Computed values

[r2SCAN ΔSCF] W(110)/amorphous Al2O3/W(110) with an excess of 6.2 O atoms nm⁻², O atom (bonded to 2 Al at 1.77 to 1.87 Å and 1 W at 2.53 Å; bonded to the added W; 4.6 Å into the amorphous Al2O3 from the electrode's outer plane) at W on Al's site (2.4 Å into the amorphous Al2O3 from the electrode's outer plane) in a stack (remark: atoms' shifts narrowly missed their lab check; one small model of the interface; the stack has a lower, rebuilt form; includes a wider rearrangement of the stack; the oxide's binding energies are probably too high): core-level O 1s binding energy (from the Fermi level, calibrated to one measured line) = 529.93 eV
[ωB97M-V/SMD//B3LYP-D4] second saddle point on the path by which water cleaves the Si–O bond of the SiGe model compound SiH(GeH3)2-OH in aqueous solution, 3 further explicit waters, in pure water, associative path; at this point: Si-O breaks and 2 H transfers: Si-O Wiberg bond order (bond to the leaving group) = 0.47, intrinsic atomic orbital charge on the central Si = 1.00 e, intrinsic atomic orbital charge on the leaving O = -0.88 e
[GGA-PBEsol] ZrO2 (Pca2₁) doped with Ce at 12.5% of the cation sublattice, ε = +2% (biaxial), (111) film, Zr28Ce4O64 SQS supercell, uniform P reversal, spacer and polar layers trading places (remark: not checked against measurements): switching barrier = 15.9 meV per formula unit, energy of the reversed state relative to the start, with the dopants left in place = 5.1 meV per formula unit, spontaneous polarization (half the charge switched along c) = 42.7 μC/cm²
[CCSD(T)//ωB97X-D3(BJ)] gas-phase dissociative ionization e⁻ + PCl2(NHtBu) → PCl2 + NHtBu⁺ (rearranged) + 2 e⁻ (remark: not checked against measurements): thermochemical threshold energy at 0 K = 8.37 eV
[HSE06-D3(BJ)//r2SCAN+rVV10] bare (11-20) face of AlN, neutral Sb atom on N's site, A_cell = 1.07 nm² (remark: r2SCAN+rVV10 missed its lab check; includes a rearrangement of the surface): segregation energy from the fifth atomic layer to the top atomic layer (negative if favourable) = -7.06 eV, segregation energy from the fifth atomic layer to the second atomic layer (negative if favourable) = -1.49 eV, segregation energy from the fifth atomic layer to the third atomic layer (negative if favourable) = -0.66 eV, segregation energy from the fifth atomic layer to the fourth atomic layer (negative if favourable) = -0.12 eV
[RPBE ΔSCF on r2SCAN+rVV10 geometries] clean (100)-oriented TiN surface, surface Ti atom (bonded to 5 N, and to Si of the adsorbate; level with the adsorbate-free surface's top heavy atom) beside the adsorbed product of the step SiH2I2 → SiH2I* + I*, adsorption density 0.86 nm⁻² (remark: its lab check passed, but had no case like this; the program warned about the relaxation's electronic state; the product may have lower forms): core-level Ti 2p3/2 binding-energy shift (relative to the substrate's own line) = 0.06 eV
[r²SCAN] wurtzite aluminum nitride, nitrogen self-interstitial, charge -1, Cs symmetry, local vibrational mode: the only one, an asymmetric N-N-Al stretch: isotope shift of the harmonic wavenumber (¹⁵N in place of ¹⁴N at the defect's N) = -20.1 cm-1, isotope shift of the harmonic wavenumber (¹⁵N in place of ¹⁴N at an N 1.51 Å from the defect's N) = -13.2 cm-1
[rev-vdW-DF2] amorphous SiO2 surface model (OH coverage = 4.1 nm⁻²), band of the antisymmetric Si-O stretch of OH bonded to Si (mixed with the bend of OH bonded to Si; Si-O stretch of OH bonded to Si; one mode per cell), 1.5 nm² per periodic cell (remark: not checked against measurements; one small patch, and a learned potential made the glass): infrared intensity (per cell, field normal to the surface) = 0.0 km/mol
[HSE06 on r2SCAN geometries] amorphous In-Ga-Zn oxide (In:Ga:Zn = 2:1:3), O atom (bonded to 2 In and 2 Zn at 1.97 to 2.19 Å), defect-free, quenched sample 6 (remark: such values missed their lab check; a learned potential made the glass): quadrupole coupling C_Q of ¹⁷O = 3.92 MHz
[r²SCAN] amorphous In-Zn oxide (In:Zn = 1:5), O atom (bonded to 4 Zn at 1.92 to 2.06 Å), defect-free, quenched sample 6 (remark: such values missed their lab check; a learned potential made the glass; the sign means little, as η is near 1): quadrupole coupling C_Q of ¹⁷O = -2.23 MHz, field-gradient asymmetry η = 0.99
[r²SCAN] Cu segregated to the coincidence interface between Rh(111) and N-terminated wurtzite AlN(000-1), 1 solute per 0.75 nm², 4:3 surface unit cell match, twist angle 30°, AlN strain -0.1% and -0.1% (remark: this method missed its lab check; an idealized interface, with no sites tried inside the AlN): Rice-Wang change in the work of separation per solute atom (negative if embrittling) (solute on the Rh fracture surface) = 0.15 eV, change in the work of separation per area (solute on the Rh fracture surface) = 0.03 J/m²
[r²SCAN] magnesium interstitial in amorphous Ru80P20, relaxed from the largest voids, site-averaged (remark: not checked against measurements; a learned potential made the glass): solution energy (against bulk Mg) = 0.51 eV
[transition-state theory on r2SCAN+rVV10] silicon (100)-(2×1) surface, dimer dangling bonds each saturated by one H, reaction Si-H* + SbCl3 → Si-SbCl2* + HCl (ligand exchange on a hydrogen-ended surface), in-plane supercell area 1.18 nm² (remark: not checked against measurements; a lower path may exist): log10 of the rate of crossing the barrier in s⁻¹ (from the gas at 1 Torr, per free site, 100 °C) = -17.6, log10 of the rate of crossing the barrier in s⁻¹ (from the gas at 1 Torr, per free site, 200 °C) = -13.5, log10 of the rate of crossing the barrier in s⁻¹ (from the gas at 1 Torr, per free site, 300 °C) = -10.8, log10 of the rate of crossing the barrier in s⁻¹ (from the gas at 1 Torr, per free site, 400 °C) = -8.9, log10 of the rate constant of crossing the barrier in s⁻¹ (from the adsorbed state, 100 °C) = -10.8, log10 of the rate constant of crossing the barrier in s⁻¹ (from the adsorbed state, 200 °C) = -5.8
[GGA-PBEsol] lutetium-doped HfO2 in the polar Pca2_1 phase, Lu on 6.25% of cation sites with compensating V_O on 1.56% of O sites, (111)-oriented film at 0% epitaxial strain, biaxial, one Hf30Lu2O63 special quasirandom structure, uniform switching through the Pbcm phase, oxygen ions passing through the cation planes (remark: not checked against measurements): switching barrier = 169.7 meV per formula unit, energy of the reversed state relative to the start, with the dopants left in place = 2.4 meV per formula unit, spontaneous polarization (half the charge switched along c) = 67.0 μC/cm²
[rev-vdW-DF2] atomic H on H-precovered Ru(10-15) (11.8 H/nm²), slab cell with a surface area of 1.69 nm²: shortest bond from adsorbate H to surface Ru = 1.72 Å
[r2SCAN+rVV10] MgF2(110), ligand transfer F* + SiCl3(CH3) → Cl* + SiFCl2(CH3), which hands Cl to a top Mg atom (originally bonded to 5 F), 1.58 nm² cell (remark: this method missed its lab check on barriers): activation barrier (from the adsorbed state) = 0.84 eV, transition-state energy (relative to the separated reactants) = -0.10 eV, reverse barrier (from the adsorbed products) = 0.59 eV
[ωB97M-V/C-PCM//B3LYP-D4 with no outer waters and a literature proton hydration energy] the aqueous equilibrium [Hf(C6H4O2)2(H2O)3] ⇌ [Hf(C6H4O2)2(OH)(H2O)2]⁻ + H⁺, ligand, in any protonation state: catecholate (remark: the same calculation in ωB97M-V/SMD missed its lab check): pKa at 25 °C = 0.7
[r²SCAN] Co-for-Ni substitution at the Σ11 (113)[1-10] symmetric tilt grain boundary in cubic fluorite-type NiSi2, one solute per 0.72 nm² of boundary area (remark: not checked against measurements; the cut leaves faces that lie above the crystal's plain ones): Rice-Wang change in the work of separation per solute atom (negative if embrittling) (solute at its most stable site on either fracture surface) = 0.09 eV, change in the work of separation per area (solute at its most stable site on either fracture surface) = 0.02 J/m², free-surface segregation energy from a substitutional site in bulk NiSi2 (negative if bound) (solute at its most stable site on either fracture surface) = 0.32 eV
[binary-encounter-Bethe (BEB) theory on G0W0 levels//ωB97X-D3(BJ)] gaseous SnMe3(NHMe), name: trimethyl(methylamido)tin (remark: not checked against measurements): electron-impact ionization rate coefficient (Maxwellian electrons, kT = 2 eV) = 6.2e-16 m³/s, electron-impact ionization rate coefficient (Maxwellian electrons, kT = 3 eV) = 4.7e-15 m³/s, electron-impact ionization rate coefficient (Maxwellian electrons, kT = 5 eV) = 2.9e-14 m³/s, electron-impact ionization rate coefficient (Maxwellian electrons, kT = 10 eV) = 1.5e-13 m³/s
[HSE] atomistic model 2 of the all-amorphous SiO2-on-InGaZnO4 stack, Si atom (bonded to 4 O at 1.57 to 1.77 Å; 2.7 Å from the defect's centre; 5.1 Å into the amorphous SiO2 from the interface) at an O vacancy with added H (charge +3; 4.6 Å into the amorphous SiO2 from the interface) in a stack (remark: one small model of the interface; includes a wider rearrangement of the stack; atoms move off their sites; the passivant doesn't stay bonded at the defect): intrinsic-atomic-orbital (IAO) charge of Si (ground state) = 1.85 e
[PBEsol on HSE06 geometries] C-type yttria, defect pair of a nitrogen-for-oxygen substitution and a germanium-for-yttrium substitution, charge -1, spin 1/2, on the Y site with 6 O at a mean 2.28 Å, about C1 symmetry, nucleus: O with 1 Ge at 1.91 Å and 3 Y at 2.32 to 2.40 Å, 1.91 Å from the atom with the most spin (remark: this charge is never the stable one): isotropic ¹⁷O hyperfine coupling a = -56.7 MHz, axial ¹⁷O hyperfine coupling b (A∥ = a + 2b) = -11.8 MHz, quadrupole coupling eQVzz/h of ¹⁷O = -3.94 MHz, net spin on the atom (in its Voronoi cell) = 0.080 electrons
[r²SCAN] a Si dangling bond (backed by three C) near the interface of SiO2 on the polar faces of 4H-SiC, 0.8 Å into the 4H-SiC from interface 1, the Si face, (0001), of 4H-SiC against SiO2, total charge 0, reaction: Si• + HCl → Si-Cl + H (remark: one path at one site in one model; not checked against measurements): reaction energy from separated reactants to separated products = 1.59 eV
[transition-state theory on rev-vdW-DF2//r2SCAN+rVV10] otherwise adsorbate-free Si0.5Ge0.5(001) 2×1 surface, epitaxially strained to Si (−2.0%), reaction GaCH3* → Ga* + CH3* (decomposition of an adsorbed fragment; the group's CH3 moves to a surface Ge atom that is bonded to its site) bridging neighbouring atoms of two dimers in one row (Si and Si), in-plane supercell area 2.36 nm² (remark: r2SCAN+rVV10 missed its lab check on barriers; one random arrangement of the alloy; the reference surface relaxed to a lower form): log10 of the rate constant of crossing the barrier in s⁻¹ (400 °C) = 5.5, log10 of the rate constant of crossing the barrier in s⁻¹ (600 °C) = 7.2, log10 of the rate constant of crossing the barrier in s⁻¹ (800 °C) = 8.2, log10 of the rate constant of crossing the barrier in s⁻¹ (1000 °C) = 9.0
[harmonic transition-state theory on r2SCAN+rVV10//rev-vdW-DF2] (CH3)2NNH2* dissociation into N(CH3)2* and NH2* on Br-precovered Mo(110) (5.3 Br/nm²), slab cell with a surface area of 1.12 nm² (remark: the same calculation in rev-vdW-DF2 missed its lab check on clean surfaces' barriers; the layer rearranges into a higher form than its reference, and a lower one may exist; may be too fast, as any rise to the separated fragments isn't counted): log10 of the forward rate constant in s⁻¹ (200 °C) = 8.4, log10 of the forward rate constant in s⁻¹ (300 °C) = 9.3, log10 of the forward rate constant in s⁻¹ (400 °C) = 9.9
[HISS] (V_O + F) near the interface of amorphous SiO2 with overlying monoclinic HfO2(001), distance to interface 1 = 0.7 Å, in m-HfO2 (remark: one site in one model; its rebonding leaves an atom further out short of a bond; the same calculation in HSE06 missed its lab check): transition level above valence band of monoclinic HfO2 (+1/-1) = 5.57 eV
[RPBE on rescaled rev-vdW-DF2 geometries] Co/Si-terminated CoSi2(110) with O in a subsurface interstitial position, O: 1.2 at./nm², strongest-binding site ≤ 2.15 Å deep (remark: the same calculation in rev-vdW-DF2 missed its lab check on pure metals): absorption energy (O taken from gaseous H2O minus H2, negative if exothermic) = 1.83 eV, energy relative to O on the surface = 2.79 eV
[r2SCAN with HSE06 band edges] cubic Al3GaP4 in P-43m, antimony-for-gallium substitution, ordered phase of the alloy: zero phonon line (electron capture at charge +2) = 1.22 eV, relaxation energy (electron capture at charge +2) = 0.25 eV, mean phonon energy (electron capture at charge +2) = 41 meV, lower bound on the Huang Rhys factor (electron capture at charge +2) = 6.2, classical barrier to nonradiative capture (electron capture at charge +2) = 0.92 eV, emission width at 300 K (electron capture at charge +2) = 0.30 eV
[r²SCAN] a-GaZnO (Ga:Zn = 5:1), Ga atom (bonded to 4 O; to 5 O without the defect; 2.57 Å from the defect) at interstitial H (charge -1; as H on metal; nearest metals Ga at 1.6 Å, Ga at 2.6 Å, Ga at 2.7 Å, Ga at 2.8 Å and Zn at 2.9 Å) (remark: not checked against measurements; a learned potential made the glass; usually not the lowest form at this charge; without the cell's charged background, about 0.2 eV higher per unit of positive charge; with the core hole its sign may differ): initial-state Ga 1s binding-energy shift (relative to its element's mean in the defect-free film) = 0.30 eV, initial-state Ga 1s binding-energy shift (relative to the same atom without the defect) = 0.56 eV
[rev-vdW-DF2] the reaction cyclo[CCHCHCH(O)CHCH]* + O* → cyclo[CCCHCH(O)CHCH]* + OH* on Ir(100) (remark: this method missed its lab check; the barrier may be too low, as DFT didn't follow the whole path): activation barrier from the separately adsorbed reactants = 1.29 eV
[PBEsol on r2SCAN geometries] cubic AlOs in Pm-3m, vacancy-assisted titanium migration, Al-site substitutional–vacancy pair, vacancy also on the Al site (remark: not checked against measurements; in the lowest pair an atom of Os has filled the Al vacancy and left its own site empty): solute-vacancy binding energy (positive if they attract) = -0.03 eV
[DD-PBE0 on HSE06 geometries] HfO2 in Pca21, Y on Hf's site next to a vacancy of O, charge 0, spin 1/2, on the O site with 3 Hf at a mean 2.10 Å, about C1 symmetry, nucleus: Y with 7 O at 2.21 to 3.01 Å, part of the defect, 3.79 Å from the atom with the most spin (remark: the electron may be partly the host's own): net spin on the atom (in its Voronoi cell) = 0.204 electrons
[r²SCAN] WN in Pm-3m, Br migration by the interstitial mechanism, at rest Br takes a site of N and pushes that atom out, at the highest saddle for diffusion in three dimensions, Br next to 5 N and 2 W: shortest Br-N distance = 2.02 Å, shortest Br-W distance = 2.43 Å, distance of Br from the nearest ideal N site = 1.34 Å, length of Br's hop = 0.69 Å